We ran r2SCAN on substitutional Si (SiAg) in 3C-silver (remark: the same calculation in PBEsol missed its lab check) and found that its relaxation volume is -2.8 Å³, its slope of the formation energy with tensile biaxial strain in the (111) plane is 19 meV/% and its slope of the formation energy with tensile strain under uniaxial stress along [100] is 3 meV/%. We ran r2SCAN+rVV10 on pyridine adsorbed on hydroxylated monoclinic ZrO2(-111), with 4.5 bridging OH per nm² (molecularly adsorbed at 0.75 per nm²) (remark: not checked against measurements) and found that its adsorption energy (negative if bound) is -1.19 eV. When an ordered monolayer of the phosphonic acid C6H7O3P (R-PO(OH)2 → RPO3* + H2, R = phenyl) on unmodified ruthenium (0001) is calculated with optB88-vdW on rev-vdW-DF2 geometries (remark: not checked against measurements; a small difference, which magnifies errors), the reaction energy per added molecule (on going from 3.17 to 3.97 per nm², negative if favourable) is -3.4 eV and the reaction energy per added molecule (on going from 3.97 to 4.54 per nm², negative if favourable) is -2.2 eV. When a C atom (in C4H12NSi; bonded to 3 H and Si; one of 2 alike) of the adsorbed product of the step SiMe2(NMe2)2 → SiMe2(NMe2)* + NMe2* on pristine TiN (100) facet (adsorbate coverage of 0.86 per nm²) is calculated with r2SCAN ΔSCF on r2SCAN+rVV10 geometries (remark: not checked against measurements; the product may have lower forms; the hole is probably overscreened in this small cell), the core-level C 1s binding-energy shift (relative to C bonded to 3 H and Si in gaseous SiMe2(NMe2)2, after adding the adsorbate-free surface's work function) is -2.08 eV and the final-state (screening) part of the C 1s shift (relative to C bonded to 3 H and Si in gaseous SiMe2(NMe2)2, after adding the adsorbate-free surface's work function) is -1.71 eV. We ran PBE0-D3(BJ)//ωB97X-D3(BJ) on an intermediate in the gas-phase exchange of ligands between InCl3 and AlI3 to give InCl2I and AlClI2 (singlet state, old and new bonds both present) (remark: not checked against measurements) and found that its enthalpy at 298 K relative to the separated reactants is -132.2 kJ/mol. We ran HSE06+D3(BJ)//r2SCAN+rVV10 on a supported Pt_2 cluster on 1L HfS2 (1T polytype) (best structure found, including reacted configurations) (remark: the same calculation in r2SCAN+rVV10 missed its lab check; it reacts with the surface, and a lower structure may well be missing) and found that its binding energy per atom against isolated adatoms (positive if bound) is 0.05 eV and its binding energy per atom against free atoms (positive if bound) is 4.53 eV. When a-In-Ga-O (In:Ga = 1:5) containing an H_i defect (independent structural model 1 with 180 atoms) is calculated with HSE06 (remark: a learned potential made the glass; not checked against measurements; the RPA puts such levels lower in energy), the transition level below conduction band (+1/-1, between each charge's most stable site, counting only the hydride at -1) is -0.49 eV and the transition level below conduction band (+1/-1, between each charge's most stable site) is -0.41 eV. We ran r2SCAN on HSE06 geometries on the O vacancy complexed with C incorporated on the Al sublattice (VO–CAl) in alpha-alumina (space group R-3c) (charge 0, spin 1/2, about C1 symmetry, nucleus: O with 4 Al at 1.80 to 2.03 Å, 2.41 Å from the atom with the most spin) (remark: this charge is never the stable one) and found that its quadrupole coupling eQVzz/h of ¹⁷O is 2.62 MHz and its net spin on the atom (in its Voronoi cell) is 0.040 electrons.